Calculations on the reaction Hf(NO3)4 → HfN4O12* (with its ring open) at a full inhibitor layer of acetic acid (bound by AcOH → C2H3O2* + ½ H2; 7.6 per nm²) on bare Ru(0001) (1.57 nm² cell) with optB88-vdW//r²SCAN+rVV10 (remark: not checked against measurements; an inhibitor lifts off the surface, over an unknown barrier; includes a rearrangement of the surface; the adsorbed precursor is ionized, so this holds only at about one per cell; the inhibitors move aside, over an unknown barrier) yield an activation barrier (from the adsorbed state) of 0.50 eV.

With transition-state theory on rev-vdW-DF2//r²SCAN+rVV10, we obtain for HfCl4 adsorbed on a full inhibitor layer of butanal (bound by butanal + H* → C4H9O*; 3.0 per nm²) on m-ZrO2(-111) hydroxylated with 4.5 bridging OH nm⁻² (slab cell with a surface area of 1.33 nm²) (remark: not checked against measurements; with estimated vibrations) a Arrhenius activation energy of molecular desorption (250 °C) of 1.17 eV, a log10 of the rate constant of molecular desorption in s⁻¹ (150 °C) of 4.4, a log10 of the rate constant of molecular desorption in s⁻¹ (250 °C) of 7.1 and a log10 of the rate constant of molecular desorption in s⁻¹ (350 °C) of 8.9.

Calculations on the reaction Si2H6(g) + H* → SiH3* + SiH4(g) (exchange with a surface group; the molecule's Si atom gives one of its own H atoms to the leaving group, and takes the surface's) at a surface Ge atom on Ge(110) surface covered with adsorbed hydrogen (lateral cell area of 1.36 nm²) with rev-vdW-DF2//r²SCAN+rVV10 (remark: not checked against measurements) yield an adsorption energy before reaction (negative if bound) of -0.24 eV, a reaction energy (from the separated reactants to the separated products) of -0.36 eV, a reaction energy (from the separated reactants to the adsorbed products, before desorption) of -0.52 eV and a desorption energy of the gaseous product of 0.16 eV.

With a mean-field microkinetic model on rev-vdW-DF2 (worse than guessing on published processes), we obtain for NiSi2 deposition on silicon-terminated NiSi2(111) by thermal ALD with alternating pulses of Ni[MeC(NMe)2]2 (first) and SiH3N(CH3)2 (doses: 10 Pa for 2 s then 100 Pa for 10 s, with 5 s purges, Me-amd: N,N'-dimethylacetamidinate) (remark: this model missed its lab check; growth from the precursor alone may be false; the precursor already loosens a ligand as it lands; the model has no sink for the precursor's carbon, so any that stays limits growth; saturation is unsure, as dense layers rebuild the surface; self-limited growth, with solid Si3N4 favoured; not yet steady) a net Ni growth per cycle (200 °C) of 0.23 atoms/nm² and a net Si growth per cycle (200 °C) of 0.45 atoms/nm².

With B3LYP-D4/C-PCM with no outer waters, we obtain for [Al(C6H4O2)(OH)(H2O)3] in water (octahedral, singlet, ligand bound by 2 phenolic O; ligand, in any protonation state: catecholate) a highest harmonic wavenumber of 3848 cm-1.

With DFT (LDA), we obtain for wurtzite-type GaN with boron substituted on 8.33% of the cation sites ((0001) film, -3% epitaxial strain, one Ga44B4N48 SQS supercell) (remark: not checked against measurements) a static permittivity perpendicular to c (at fixed strain) of 9.10 and a static permittivity along c (at fixed strain) of 10.73.

With ωB97X-D3(BJ), we obtain for gaseous InMe2(OAc)⁻ (doublet, rearranged, anion of: (acetato)dimethylindium) a zero-point energy of 3.261 eV.

With DFT-HSE06, we obtain for Ce-substituted ZrO2 with the tetragonal P42/nmc structure and an Ce cation fraction of 6.25% (fully relaxed, single Zr30Ce2O64 SQS) (remark: not checked against measurements) a mean optical permittivity of 4.80.

With DFT-PBEsol, we obtain for the band of the bend of NH bonded to Al and Hf (mixed with the symmetric N-C stretch of CH3 bonded to N; the higher in wavenumber of 2 such; one mode per cell) at the reacting site after the step N-H* + Hf(NMe2)4 → N-Hf(NMe2)3* + HNMe2 on saturated AlN(10-10) with one Al–NH2 bond per topmost Al and one N–H bond per topmost N (A_cell = 0.9 nm²) (remark: not checked against measurements; the product may have lower forms) an infrared intensity (per cell, field normal to the surface) of 88 km/mol.

Calculations on a substitutional Cl impurity (Cl_{Cu}) in copper [Fm-3m, no. 225] (periodic simulation cell of 108 sites) with DFT-r2SCAN yield a Bader charge of Cl of -0.61 e, a shortest Cl-Cu distance of 2.59 Å, a coordination number of Cl of 12, a relaxation volume of 8.8 Å³, a lowest principal value of the elastic dipole tensor of 8.9 eV and a middle principal value of the elastic dipole tensor of 9.0 eV.

Calculations on an O atom (neighbours Ga at 1.82 Å (which has 3 O), Zn at 1.88 Å (4 O), Zn at 1.94 Å (4 O); 2.67 Å from the defect) at an O vacancy (charge +1; the missing O was bonded to 3 Ga; nearest metals Ga at 1.8 Å, Ga at 2.0 Å, Ga at 2.2 Å, Zn at 2.9 Å and Ga at 2.9 Å) in amorphous In-Ga-Zn oxide (In:Ga:Zn = 1:4:1) with LAK on r²SCAN geometries (remark: not checked against measurements; a learned potential made the glass; it may ionize in a larger cell; this form is never the stable one in HSE06) yield an isotropic ¹⁷O hyperfine coupling of -64.2 MHz, a principal ¹⁷O hyperfine value (smallest in size) of -49.3 MHz, a principal ¹⁷O hyperfine value (middle in size) of -49.6 MHz and a principal ¹⁷O hyperfine value (largest in size) of -93.7 MHz.

With rev-vdW-DF2, we obtain for H loss from cyclo[CH(CH2CH3)CH2CH2CH2CH2CH2]* to the surface, giving cyclo[C(CH2CH3)CH2CH2CH2CH2CH2]* + H*, on Mo(111) a C-H distance in the transition state (breaking bond) of 1.55 Å, a magnitude of the transition state's imaginary frequency (rigid slab) of 842 cm-1, a net Bader charge on the adsorbate in the transition state of -0.36 e and a zero-point correction to the forward barrier of -0.18 eV.

Calculations on the reaction Si-H + HF → Si-F + H2 of one molecule with one Si-H bond in amorphous Si:H at 10 at.% H concentration (cell composition H12Si108) (at one 1.5 Å bond picked for a low product, with the attacked Si bonded to 1 H and 3 Si, and the leaving H to 1 Si) with rev-vdW-DF2 on r²SCAN+rVV10 geometries (remark: not checked against measurements; a learned potential made the glass; some cells of the glass have a lower form) yield an energy of the molecule beside the bond before it reacts (relative to the free gas and the empty glass) of -0.30 eV.

Calculations on a substitutional In impurity adjacent to the C interstitial (In_{Si}–C_{i}) in silicon-I (charge 0, spin 1/2, about Cs symmetry, nucleus: Si with 4 Si at 2.33 to 2.36 Å, 3.16 Å from the atom with the most spin, mean of 2 alike) with PBEsol on HSE06 geometries (remark: sensitive to the k-mesh) yield a net spin on the atom (in its Voronoi cell) of 0.023 electrons.

With r²SCAN + defect scattering theory, we obtain for a substitutional Rh impurity (Rh_{Ag}) in silver [Fm-3m, no. 225] a residual resistivity in the dilute limit of 2.69 μΩ cm per at.%.

Calculations on aqueous Si–C hydrolysis by H2O in SiC or SiCO modeled as a Si(OH)3-CH2CH2SiH3 cluster (3 further explicit waters, in pure water, an alternative to the lowest path found, dissociative path) with r²SCAN-D4/SMD//B3LYP-D4 (remark: this method missed its lab check) yield a Gibbs energy barrier at 25 °C (largest rise from the reactants or any minimum reached first) of 183.8 kJ/mol.

Calculations on a P interstitial (P_{i}) in zinc-blende gallium phosphide (ground-state configuration in each charge state) with DFT-r2SCAN (remark: not checked against measurements) yield a transition level above valence band (0/-1) of 0.96 eV, a pressure coefficient of the transition level's height above the valence band (0/-1) of 3 meV/GPa and a pressure coefficient of the transition level's depth below the conduction band (0/-1) of -22 meV/GPa.

With DFT-r2SCAN, we obtain for a Zn atom (bonded to 5 O; to 4 O without the defect; 2.60 Å from the defect) at interstitial H (charge -1; as a hydroxyl; nearest metals Zn at 2.6 Å, Zn at 2.6 Å, In at 2.7 Å, Ga at 2.8 Å and Ga at 3.1 Å) in low-density amorphous structure of InGaZnO4 at 4.75 grams per cubic centimetre (remark: not checked against measurements; a learned potential made the glass; metals trap two of the electrons, and in HSE06 such forms are almost never as stable as charge +1; without the cell's charged background, about 0.2 eV higher per unit of positive charge; with the core hole its sign may differ) an initial-state Zn 1s binding-energy shift (relative to its element's mean in the defect-free film) of -0.12 eV and an initial-state Zn 1s binding-energy shift (relative to the same atom without the defect) of -0.77 eV.

Calculations on a substitutional Ag impurity at the Zn site adjacent to an O vacancy (Ag_{Zn}–V_{O}) in wurtzite zinc oxide (charge +1, atom: O with 3 Zn at 1.93 to 1.94 Å and 1 Ag at 2.28 Å, 2.3 Å from the defect) with DFT-r2SCAN yield a Bader charge of O (ground state) of -1.23 e and a change in the Bader charge of O (from the perfect crystal) of 0.04 e.

With DFT-r2SCAN, we obtain for interstitial H in amorphous Ga-Zn oxide (Ga:Zn = 1:1) (charge -1, with H bonded to Zn at 1.65 Å, Zn at 1.89 Å, and 2.54 Å from the nearest O) (remark: a learned potential made the glass; this method's wavenumbers just missed their lab check) a highest harmonic wavenumber of H of 1452 cm-1 and a Bader charge of H of -0.45 e.

Calculations on the reaction 1/2 O2(g) → O(surface) on initially bare diamond(100), with symmetric dimers (2×1), after adsorbing 1.0 O per nm² (1.01 nm² cell) with HSE06//r²SCAN+rVV10 (remark: r2SCAN+rVV10 missed its lab check on metals; r2SCAN+rVV10's magnetism here may be an artefact) yield a mean reaction energy (from zero up to this coverage) of -2.29 eV.

Calculations on the face-centred cubic Ir(111) contact with a 3-atomic-layer rocksalt-structure TaN(111) interlayer, Ta-terminated (stacking sequence from the bottom, 4:3:4 surface-cell match, coherency strain at most 0.7%, relative azimuthal rotation of close-packed rows between neighbours 30° then 30°, untwinned leads of identical orientation) with r²SCAN + Landauer transport (remark: this method missed its lab check on sharp joins of pure metals; an idealized interface) yield a specific resistance of 0.921 fΩ m², a mean electron reflection probability of 63.4 % and a Landauer conductance per area of 0.6883 ×10¹⁵ S/m².

With PBE0-D3(BJ)//ωB97X-D3(BJ), we obtain for gaseous HfMeCl2 (name: dichloro(methyl)hafnium) (remark: not checked against measurements) a vertical ionization energy of 7.67 eV, an adiabatic ionization energy of 7.22 eV, a vertical electron affinity of 0.91 eV, an adiabatic electron affinity of 0.92 eV and an anion vertical detachment energy of 1.02 eV.

With ωB97M-V//ωB97X-D3(BJ), we obtain for gaseous Rh(Me-amd)(C2H4) (name: (N,N'-dimethylacetamidinato)(ethylene)rhodium) (remark: not checked against measurements) a vertical ionization energy of 6.79 eV, an adiabatic ionization energy of 6.48 eV, an adiabatic electron affinity of 0.77 eV and an anion vertical detachment energy of 1.54 eV.

Calculations on the aqueous equilibrium [Al(H2O)6]³⁺ + C6H5O7³⁻ ⇌ [Al(C6H5O7)(H2O)3] + 3 H2O (ligand, in any protonation state: citrate) with LC-ωPBE-D3(BJ)/SMD//B3LYP-D4 with no outer waters (remark: the same calculation in ωB97M-V/SMD missed its lab check; the method's mean absolute error on like measurements is 8.8 log units) yield a log10 of the binding constant at 25 °C of 37.2.

With DFT-HSE06, we obtain for a substitutional Ti impurity at the In site (Ti_{In}) in zinc-blende indium phosphide [F-43m, no. 216] (ground-state configuration in each charge state) an isotropic principal value of the elastic dipole (positive if it expands the crystal) (charge +1, Fermi level at the valence band top) of -2.8 eV.

With B2GP-PLYP-D3(BJ)//ωB97X-D3(BJ), we obtain for the gas-phase dissociation GeMe3F → GeMe2F + CH3 (remark: not checked against measurements) a bond dissociation energy at 0 K of 3.43 eV.

With LAK on r²SCAN geometries, we obtain for an O atom (neighbours Zn at 1.94 Å (which has 5 O), Zn at 1.97 Å (4 O), Zn at 2.12 Å (4 O), In at 2.14 Å (4 O); 3.42 Å from the defect) at an O vacancy holding two H (charge +1; as H2; the missing O was bonded to 2 In and 2 Zn; nearest metals In at 2.1 Å, Zn at 2.3 Å, In at 2.6 Å, Zn at 3.0 Å and Ga at 3.4 Å) in amorphous In-Ga-Zn oxide (In:Ga:Zn = 1:1:2) (remark: not checked against measurements; a learned potential made the glass; it may ionize in a larger cell; this form is never the stable one in HSE06) an isotropic ¹⁷O hyperfine coupling of -83.0 MHz, a principal ¹⁷O hyperfine value (smallest in size) of -70.0 MHz, a principal ¹⁷O hyperfine value (middle in size) of -70.0 MHz and a principal ¹⁷O hyperfine value (largest in size) of -110 MHz.

With DFT-r2SCAN, we obtain for near-interfacial V_O in an amorphous HfO2/InGaZnO4 bilayer, both layers amorphous (layer: amorphous InGaZnO4, distance from interface 1: 0.7 Å, bonded atoms: 1 Hf + 1 In + 1 Zn, Fermi level: VBM of a-InGaZnO4, reference: O2 molecules) (remark: one site in one model; a nearby site is lower; a lower state of another sort isn't counted; a lower structure may be missing; not checked against measurements) a formation energy (charge +2) of 1.01 eV.

With r²SCAN+rVV10//rev-vdW-DF2, we obtain for AlH(CH3)F* → Al(CH3)F* + H* on the Al-terminated RuAl(100) surface (remark: the same calculation in rev-vdW-DF2 missed its lab check) an activation barrier from the adsorbed reactant of 1.27 eV and an energy of the transition state relative to the gas-phase reactant of -1.36 eV.

Calculations on gaseous InH2(NHtBu)⁻ (doublet, anion of: (tert-butylamido)dihydridoindium) with ωB97X-D3(BJ) yield a zero-point energy of 4.022 eV.

Calculations on adsorbed PCl3 on TMS-capped α-cristobalite SiO2(101), 2.4 O-TMS/nm² and 2.4 OH/nm² (molecular adsorbate, areal density 0.61 nm⁻²) with rev-vdW-DF2//r²SCAN+rVV10 (remark: not checked against measurements; distant slab atoms move, so it may depend on the cell's size; one of several forms of this termination) yield an adsorption energy (negative if bound) of -0.36 eV.